## Mn4Ni15Sb (P4/mmm)
r2SCAN results
μ0M: 1.17 T
spin polarization at EF: -24 %

## Fe2RhCu (I4/mmm)
r2SCAN results
μ0M: 1.60 T
spin polarization at EF: -42 %

## Eu(HF)(BF4)2F (P21/m)
r2SCAN results
μ0M: 0.43 T

## FeNi4Pd (C2/m)
r2SCAN results
μ0M: 1.06 T
spin polarization at EF: -59 %